- interfacial carbon impurity on germanium lattice sites, NiGe(101) on Ge(111), 2D concentration of 1.79×10¹⁴ atoms per cm²: r2SCAN (remark: another sort of site lies lower; the Fermi level reaches a band edge; a lone dopant may differ; an idealized interface; this method failed its lab check) Schottky barrier height for electrons 0.35 eV, Schottky barrier height for holes 0.01 eV
- nickel monosilicide contact on silicon (111), with Ga segregation: r2SCAN with HSE06 band edges (remark: this method failed its lab check) n-type SBH 0.61 eV, p-type SBH 0.51 eV
- tantalum (110) on a Sr-terminated strontium zirconate (101) substrate: r2SCAN+rVV10 with HSE06 band edges n-type SBH 0.63 eV
- tetragonal niobium phosphide (101) contact on trigonal barium zincate (10-10): r2SCAN+rVV10 with HSE06 band edges (remark: this method failed a lab check: a barrier's change between two metals on one substrate) n-type SBH 0.49 eV, p-type SBH 3.49 eV